Simulation summary

AgAs2Ga3Se2 in P-4m2
functional: Boltzmann equation in r²SCAN
fraction of the phonon thermal conductivity carried by interband tunneling at room temperature (r2SCAN BTE): 4.85 %
κL anisotropy (max/min) at room temperature from the r²SCAN phonon BTE: 3.11
lowest principal lattice thermal conductivity at room temperature from the phonon Boltzmann equation with r2SCAN force constants: 0.98 W/m-K
r2SCAN BTE mode-averaged phonon linewidth normalized by frequency at room temperature: 2.95 %
mean phonon thermal conductivity at room temperature calculated with the r2SCAN functional: 2.36 W/m-K

fersmite (calcium metaniobate)
functional: Boltzmann equation in r²SCAN
fraction of the phonon thermal conductivity carried by interband tunneling at room temperature (r2SCAN BTE): 14.30 %
lattice thermal conductivity anisotropy κ_max/κ_min at room temperature (r2SCAN): 1.93
r2SCAN phonon thermal conductivity κph in the direction of poorest heat conduction at room temperature: 2.98 W/m-K
average frequency-normalised phonon broadening at room temperature at the r2SCAN level: 2.0 %
lattice thermal conductivity (κxx + κyy + κzz)/3 at room temperature (r2SCAN, BTE): 3.96 W/m-K

calcium orthogermanate in Pnma
functional: Boltzmann equation in r²SCAN
fraction of the phonon thermal conductivity carried by interband tunneling at room temperature (r2SCAN BTE): 5.37 %
κL anisotropy (max/min) at room temperature from the r²SCAN phonon BTE: 1.58
r2SCAN phonon thermal conductivity κph in the direction of poorest heat conduction at room temperature: 5.09 W/m-K
r2SCAN BTE mode-averaged phonon linewidth normalized by frequency at room temperature: 1.56 %
lattice thermal conductivity (κxx + κyy + κzz)/3 at room temperature (r2SCAN, BTE): 7.04 W/m-K
measured: Ca2GeO4 (cunyite, Pnma): thermal conductivity 0.03 W/(cm K), or 3 W/(m K) (298 K, Cr4+-doped laser crystal)

As2Rb2Si in Ibam
functional: Boltzmann equation in r²SCAN
fraction of the phonon thermal conductivity carried by interband tunneling at room temperature (r2SCAN BTE): 8.02 %
κL anisotropy (max/min) at room temperature from the r²SCAN phonon BTE: 3.69
lowest principal lattice thermal conductivity at room temperature from the phonon Boltzmann equation with r2SCAN force constants: 0.66 W/m-K
r2SCAN BTE mode-averaged phonon linewidth normalized by frequency at room temperature: 2.74 %
lattice thermal conductivity (κxx + κyy + κzz)/3 at room temperature (r2SCAN, BTE): 1.30 W/m-K

As2BK3 in C2/c
functional: Boltzmann equation in r²SCAN
fraction of the phonon thermal conductivity carried by interband tunneling at room temperature (r2SCAN BTE): 23.95 %
κL anisotropy (max/min) at room temperature from the r²SCAN phonon BTE: 1.53
lowest principal lattice thermal conductivity at room temperature from the phonon Boltzmann equation with r2SCAN force constants: 0.56 W/m-K
r2SCAN BTE mode-averaged phonon linewidth normalized by frequency at room temperature: 5.74 %
mean phonon thermal conductivity at room temperature calculated with the r2SCAN functional: 0.70 W/m-K

pretulite (scandium orthophosphate)
functional: Boltzmann equation in r²SCAN
fraction of the phonon thermal conductivity carried by interband tunneling at room temperature (r2SCAN BTE): 3.85 %
κL anisotropy (max/min) at room temperature from the r²SCAN phonon BTE: 1.54
lowest principal lattice thermal conductivity at room temperature from the phonon Boltzmann equation with r2SCAN force constants: 14.24 W/m-K
r2SCAN BTE mode-averaged phonon linewidth normalized by frequency at room temperature: 1.10 %
lattice thermal conductivity (κxx + κyy + κzz)/3 at room temperature (r2SCAN, BTE): 16.78 W/m-K
mean phonon thermal conductivity κph at room temperature and 20 nm grain size calculated with the r2SCAN functional: 7.52 W/m-K

Ca3Sn2O7 in Cmc21
functional: Boltzmann equation in r²SCAN
fraction of the phonon thermal conductivity carried by interband tunneling at room temperature (r2SCAN BTE): 13.46 %
κL anisotropy (max/min) at room temperature from the r²SCAN phonon BTE: 1.29
r2SCAN phonon thermal conductivity κph in the direction of poorest heat conduction at room temperature: 4.12 W/m-K
r2SCAN BTE mode-averaged phonon linewidth normalized by frequency at room temperature: 1.99 %
lattice thermal conductivity (κxx + κyy + κzz)/3 at room temperature (r2SCAN, BTE): 4.76 W/m-K

ilmenite-type ZnGeO3 in R-3
functional: Boltzmann equation in r²SCAN
fraction of the phonon thermal conductivity carried by interband tunneling at room temperature (r2SCAN BTE): 3.87 %
κL anisotropy (max/min) at room temperature from the r²SCAN phonon BTE: 1.49
lowest principal lattice thermal conductivity at room temperature from the phonon Boltzmann equation with r2SCAN force constants: 7.15 W/m-K
r2SCAN BTE mode-averaged phonon linewidth normalized by frequency at room temperature: 1.80 %
mean phonon thermal conductivity at room temperature calculated with the r2SCAN functional: 9.5 W/m-K

AlGaSnTe in Cc
functional: Boltzmann equation in r²SCAN+rVV10
fraction of the phonon thermal conductivity carried by interband tunneling at room temperature (r2SCAN BTE): 0.71 %
κL anisotropy (max/min) at room temperature from the r²SCAN phonon BTE: 1.19
lowest principal lattice thermal conductivity at room temperature from the phonon Boltzmann equation with r2SCAN force constants: 7.98 W/m-K
r2SCAN BTE mode-averaged phonon linewidth normalized by frequency at room temperature: 1.02 %
lattice thermal conductivity (κxx + κyy + κzz)/3 at room temperature (r2SCAN, BTE): 8.58 W/m-K

delafossite CuGaO2 in R-3m
functional: Boltzmann equation in r²SCAN+rVV10
fraction of the phonon thermal conductivity carried by interband tunneling at room temperature (r2SCAN BTE): 0.41 %
κL anisotropy (max/min) at room temperature from the r²SCAN phonon BTE: 1.82
lowest principal lattice thermal conductivity at room temperature from the phonon Boltzmann equation with r2SCAN force constants: 25.84 W/m-K
r2SCAN BTE mode-averaged phonon linewidth normalized by frequency at room temperature: 1.59 %
lattice thermal conductivity (κxx + κyy + κzz)/3 at room temperature (r2SCAN, BTE): 32.93 W/m-K

Ag2HgSiTe4 in I-42m
functional: Boltzmann equation in r²SCAN+rVV10
fraction of the phonon thermal conductivity carried by interband tunneling at room temperature (r2SCAN BTE): 22.77 %
κL anisotropy (max/min) at room temperature from the r²SCAN phonon BTE: 1.20
lowest principal lattice thermal conductivity at room temperature from the phonon Boltzmann equation with r2SCAN force constants: 0.40 W/m-K
r2SCAN BTE mode-averaged phonon linewidth normalized by frequency at room temperature: 7.14 %
lattice thermal conductivity (κxx + κyy + κzz)/3 at room temperature (r2SCAN, BTE): 0.45 W/m-K

AsCuIn2S2 in I-4m2
functional: Boltzmann equation in r²SCAN
fraction of the phonon thermal conductivity carried by interband tunneling at room temperature (r2SCAN BTE): 1.44 %
r2SCAN BTE mode-averaged phonon linewidth normalized by frequency at room temperature: 2.40 %

PbSb2O6-type calcium metaantimonate in P-31m
functional: Boltzmann equation in r²SCAN
fraction of the phonon thermal conductivity carried by interband tunneling at room temperature (r2SCAN BTE): 1.66 %
κL anisotropy (max/min) at room temperature from the r²SCAN phonon BTE: 2.72
lowest principal lattice thermal conductivity at room temperature from the phonon Boltzmann equation with r2SCAN force constants: 6.11 W/m-K
average frequency-normalised phonon broadening at room temperature at the r2SCAN level: 0.9 %
mean phonon thermal conductivity at room temperature calculated with the r2SCAN functional: 13.1 W/m-K

calcium gallogermanate in C2
functional: Boltzmann equation in r²SCAN
fraction of the phonon thermal conductivity carried by interband tunneling at room temperature (r2SCAN BTE): 52.88 %
κL anisotropy (max/min) at room temperature from the r²SCAN phonon BTE: 1.35
lowest principal lattice thermal conductivity at room temperature from the phonon Boltzmann equation with r2SCAN force constants: 1.20 W/m-K
r2SCAN BTE mode-averaged phonon linewidth normalized by frequency at room temperature: 5.11 %
lattice thermal conductivity (κxx + κyy + κzz)/3 at room temperature (r2SCAN, BTE): 1.38 W/m-K
mean phonon thermal conductivity κph at room temperature and 20 nm grain size calculated with the r2SCAN functional: 1.25 W/m-K

sulvanite-type Cu3TaS4 in P-43m
functional: Boltzmann equation in r²SCAN
fraction of the phonon thermal conductivity carried by interband tunneling at room temperature (r2SCAN BTE): 1.91 %
κL anisotropy (max/min) at room temperature from the r²SCAN phonon BTE: 1.00
lowest principal lattice thermal conductivity at room temperature from the phonon Boltzmann equation with r2SCAN force constants: 4.93 W/m-K
r2SCAN BTE mode-averaged phonon linewidth normalized by frequency at room temperature: 2.38 %
mean phonon thermal conductivity at room temperature calculated with the r2SCAN functional: 4.93 W/m-K

MgS2Zn in P-4m2
functional: Boltzmann equation in r²SCAN+rVV10
fraction of the phonon thermal conductivity carried by interband tunneling at room temperature (r2SCAN BTE): 0.54 %
κL anisotropy (max/min) at room temperature from the r²SCAN phonon BTE: 1.24
lowest principal lattice thermal conductivity at room temperature from the phonon Boltzmann equation with r2SCAN force constants: 15.45 W/m-K
r2SCAN BTE mode-averaged phonon linewidth normalized by frequency at room temperature: 1.01 %
lattice thermal conductivity (κxx + κyy + κzz)/3 at room temperature (r2SCAN, BTE): 17.94 W/m-K